Within r2SCAN+U, the (110) surface plane of NiSO₄ (Cmcm, orthorhombic) (top layer O, then S and 2 O, from the bulk band edges) is found to have an electron affinity of 6.39 eV.

The (011) surface plane of high-temperature GeSe₂ (top layer 2 Se, then Se, Se, Ge and 2 Ge, from the bulk band edges) was studied in r2SCAN+rVV10, where its electron affinity equals 4.12 eV.

The (201̄) surface plane of PdSiSe₃ (C2/m, monoclinic) (top layer Se, then Pd, from the bulk band edges) was studied in r2SCAN+rVV10, where its electron affinity equals 4.62 eV.

The (103) surface plane of Ag₂CdGeS₄ (I4̄2m, tetragonal) (top layer Ag, then S, from the bulk band edges) was studied in hybrid DFT (HSE06), where its electron affinity equals 4.55 eV.

The (001) surface plane of Sr₂YSbO₆ (P2₁/c, monoclinic) (top layer 2 O, then YSb, from the bulk band edges) was studied in DFT (r2SCAN), where its electron affinity equals 1.04 eV.

The (010) surface plane of Sn₂P₂S₆ (P2₁/c, monoclinic) (top layer S, then S, from the bulk band edges) was studied in hybrid DFT (HSE06), where its electron affinity equals 3.91 eV.

Within DFT (r2SCAN), the (102) surface plane of MgAl₂SiN₄ (I4̄2m, tetragonal) (top layer 2 N, then MgAl₂Si, from the bulk band edges) is found to have an electron affinity of 2.27 eV.

The (100) surface plane of SrTi(PO₄)₂ (C2/m, monoclinic) (top layer O, then O, from the bulk band edges) was studied in DFT (r2SCAN), where its electron affinity equals 6.58 eV.

The (112̄0) surface plane of Pb₂ZrTiO₆ (R3m, rhombohedral) (top layer O, then half a layer of O and Pb₂ZrTiO₂, from the bulk band edges) was studied in DFT (r2SCAN), where its electron affinity equals 2.00 eV.

The (111) surface plane of full-Heusler Fe₂TiSi (top layer Ti, then Fe, from the bulk band edges) was studied in hybrid DFT (HSE06), where its electron affinity equals 1.47 eV.

The (111) surface plane of Cr₂SiO₄ (Fddd, orthorhombic) (top layer Cr, then O, from the bulk band edges) was studied in hybrid DFT (HSE06), where its electron affinity equals 1.65 eV.

The (001) surface plane of Ag₂Al₂Se₃S (C2, monoclinic) (top layer Se, then Al, from the bulk band edges) was studied in DFT (r2SCAN), where its electron affinity equals 4.16 eV.

Within hybrid DFT (HSE06), the (001) surface plane of Ge(SeO₃)₂ (P2₁/c, monoclinic) (top layer O, then Se, from the bulk band edges) is found to have an electron affinity of 2.25 eV.

The (021) surface of RbMnCl3·2H2O (P-1) (ending in Cl0.5H (out of ClH) over half a plane of RbMnClH2O2, 0.5 Cl (out of ClH) and ClH, from the bulk band edges) was studied in hybrid DFT (HSE06), where its electron affinity equals 1.52 eV.

Within r2SCAN+U, the (211) surface plane of A-site-ordered perovskite YCu₃Fe₄O₁₂ (top layer YFeO₂ (out of YCuFe₂O₂), then O and O, from the bulk band edges) is found to have an electron affinity of 5.02 eV.

The (112) surface plane of Ba₂CuWO₆ (I4/mmm, tetragonal) (top layer half a layer of O, then O and Ba₂CuWO₂, from the bulk band edges) was studied in DFT (r2SCAN), where its electron affinity equals 4.57 eV.

Within hybrid DFT (HSE06), the (102̄) surface plane of C₃H₅LiO₄ (P2₁/c, monoclinic) (top layer half a layer of H, then LiO, from the bulk band edges) is found to have an electron affinity of 0.51 eV.

The (001) surface plane of CdSbS₂Br (C2/m, monoclinic) (top layer Br, then Cd, from the bulk band edges) was studied in hybrid DFT (HSE06), where its electron affinity equals 5.00 eV.

Within hybrid DFT (HSE06), the (112̄2) surface plane of SrGeWO₆ (P312, trigonal) (top layer half a layer of O, then O, half a layer of O and SrGeW, from the bulk band edges) is found to have an electron affinity of 5.14 eV.

Within hybrid DFT (HSE06), the (101) surface plane of anatase TiO₂ (top layer O, then Ti, from the bulk band edges) is found to have an electron affinity of 4.69 eV. As measured, TiO2 (anatase, I41/amd) has an electron affinity of 3.9 eV.

Within DFT (r2SCAN), the (010) surface plane of Mg₃MoN₄ (Pmn2₁, orthorhombic) (top layer Mg₂N₂, then MgMoN, from the bulk band edges) is found to have an electron affinity of 1.66 eV.

The (100) surface of YbCrO3 (Pnma) (ending in 2 O over Yb, from the bulk band edges) was studied in DFT (r2SCAN), where its electron affinity equals 4.82 eV.

The (101) surface plane of CuO (P4₂/mmc, tetragonal) (top layer O, then 2 Cu, from the bulk band edges) was studied in DFT (r2SCAN), where its electron affinity equals 5.07 eV.

Within hybrid DFT (HSE06), the (102) surface of Bi2Cu2O2TeSe (P4mm) (ending in Cu over O and Se, from the bulk band edges) is found to have an electron affinity of 4.14 eV.

Within r2SCAN+rVV10, the (101̄) surface plane of Sn₂O₃ (C2/m, monoclinic) (top layer O, then SnO, from the bulk band edges) is found to have an electron affinity of 3.94 eV.

Within DFT (r2SCAN), the (110) surface of cubic Sc2O3 (Ia-3) (ending in ScO2 over Sc2O2, from the bulk band edges) is found to have an electron affinity of 1.48 eV.

Within DFT (r2SCAN), the (11-20) surface of RbIO3 (R3m) (ending in O over RbIO, from the bulk band edges) is found to have an electron affinity of 2.93 eV.

The (110) surface plane of CuRhSiS₄ (Imma, orthorhombic) (top layer half a layer of Cu, then 2 S, from the bulk band edges) was studied in hybrid DFT (HSE06), where its electron affinity equals 4.26 eV.

The (001) surface plane of stannite Cu₂HgSiTe₄ (top layer half a layer of Cu, then 2 Te, from the bulk band edges) was studied in r2SCAN+rVV10, where its electron affinity equals 4.25 eV.

Within hybrid DFT (HSE06), the (110) surface of Na2AgAs (Cmcm) (ending in Na over As, from the bulk band edges) is found to have an electron affinity of 2.12 eV.

Within DFT (r2SCAN), the (100) surface plane of YCrO₄F (C2/m, monoclinic) (top layer O, then F and Cr, from the bulk band edges) is found to have an electron affinity of 6.89 eV.

Within hybrid DFT (HSE06), the (01-12) surface of Ag2PtF6 (R-3) (ending in F over Ag, from the bulk band edges) is found to have an electron affinity of 4.86 eV.